Simulation summary

Formula  Symmetry  Case  measured  Method  Calculated smallest direct gap [eV]
CdAg2SiSe3Te  Cm  -1.5% (100) biaxial strain  -  DD-PBE0  1.124
Cu2CdSiSSe3  Cm  -  -  r2SCAN+rVV10  0.934
CdMgSe2  P2_1/m  -  -  GW (G0W0@r2SCAN)  2.107
zinc-blende CdTe  F-43m  +0.8% uniaxial strain along [110]  unstrained CdTe (F-43m): band gap 1.5 eV (bulk)  DD-RSH-CAM+SOC  1.477